First-principles data

## SiC (P6_3mc), carbon recoil atom, 4H, one of the inequivalent sites, 4 bonds to Si, 192-atom cell, T = 0 K, recoil ~3° off [000-1], 3° off the vector to a bonded neighbor, impact parameter b = 0.1 Å for Si lying 1.9 Å ahead, E_PKA = 97.2 eV, single run
r²SCAN molecular dynamics results
distance of the primary knock-on atom (PKA) from its initial position at 2.29 fs: 0.87 Å
distance of the primary knock-on atom (PKA) from its initial position at 3.22 fs: 1.11 Å
distance of the primary knock-on atom (PKA) from its initial position at 4.92 fs: 1.20 Å
distance of the primary knock-on atom (PKA) from its initial position at 7.53 fs: 0.88 Å
distance of the primary knock-on atom (PKA) from its initial position at 10.69 fs: 0.62 Å
distance of the primary knock-on atom (PKA) from its initial position at 15.9 fs: 1.03 Å

## ordered In0.5Ga0.5As, gallium recoil atom, CuAu-ordered zinc blende, PKA bonded to 4 As, 144-atom supercell, 0 K, recoil along [-0.41 -1 -0.02], 41° from the nearest bond direction, impact parameter 1.3 Å to the As atom 4.7 Å ahead, single trajectory at E_PKA = 24.8 eV
r²SCAN molecular dynamics results
distance of the primary knock-on atom (PKA) from its initial position at 58.98 fs: 3.46 Å
distance of the primary knock-on atom (PKA) from its initial position at 88.17 fs: 3.50 Å
distance of the primary knock-on atom (PKA) from its initial position at 131.69 fs: 3.59 Å
distance of the primary knock-on atom (PKA) from its initial position at 199.23 fs: 3.58 Å
distance of the primary knock-on atom (PKA) from its initial position at 292.18 fs: 3.76 Å
distance of the primary knock-on atom (PKA) from its initial position at 438.83 fs: 4.09 Å